compound & symmetry & case & functional & remark & result \\
\hline
Mg3TeSe2 & No. 36 & - & r²SCAN & - & cell volume per atom 28.6 Å^3/atom \\
NiMo2WB3 & No. 63 & - & r²SCAN & - & cell volume per atom 10.2 Å^3/atom \\
Ba6Na & No. 2 & - & r²SCAN & - & cell volume per atom 63.6 Å^3/atom \\
GaKTe2 & No. 122 & - & r²SCAN+rVV10 & - & mass density 4.30 g/cm^3; E_hull (compound itself excluded from the hull) 51 meV atom⁻¹; cohesive energy Ec 3.03 eV atom⁻¹ \\
Ga3IrY3 & No. 63 & - & r²SCAN & the magnetic order is undecided & magnetic moment 0.06 Bohr magnetons per atom \\
Ni3Pr4C5(100) surface & No. 12 & spin polarisation off & r²SCAN & - & surface formation energy 1.48 J m-2 \\
zinc hexafluorotitanate (ZnTiF6) & No. 148 & - & r²SCAN+U+rVV10 & - & bulk modulus K 31 GPa \\
In2SeS & P-6m2 & - & r²SCAN+rVV10 & - & shear modulus of elasticity 16 GPa; E-modulus 41 GPa \\